Calculated properties

NaCl-type AgCl, (001) slab, 16.3 Å film / PBE0@PBE / ionisation energy 6.88 eV; vs experimental value: AgCl (Fm-3m): ionisation energy 7.55 eV (UPS)
ZrWN2O2 (C2/m) / BLYP (remark: doubtful: it includes the strain energy of another functional's geometry) / formation energy from the elements -1.98 eV/atom
hcp Hf (No. 194), (101̄0) slab, 13.7 Å film / r²SCAN / N(E) within ~0.2 eV of E_F 1.104 states/eV per atom
orthorhombic PbS₂ (No. 72), In replacing Pb (InPb), under +1% of biaxial strain in the (100) plane, 25% In / GGA-PBEsol / unit-cell parameter a 5.902 Å / length of lattice vector b 6.131 Å / lattice constant c 7.536 Å / average nearest-neighbor distance at the 8-coordinate dopant site 3.006 Å / ΔV_atom/V_atom -1.551 %
ScRuP (P-62m) / GGA-PBE / N(E) within ~0.4 eV of E_F 0.377 states/eV per atom
tetragonal GaAlP₂ (No. 115), neutral Ga antisite on the P site (GaP), 32-atom cell, from the pure elements / PET-OMat-S (machine-learned potential) / formation energy E_f 3.00 eV
Nb2Ti2C3N (I4/mmm) / MACE-MPA-0 (machine-learned potential) / transverse elastic wave velocity in the polycrystal 5.347 km s⁻¹ / θ_D from the mean sound velocity 802.5 K
TiNb2TaC4 (P2/m), neutral Ta vacancy, 32-atom cell, from the pure elements / GGA-PBEsol / formation energy E_f 5.91 eV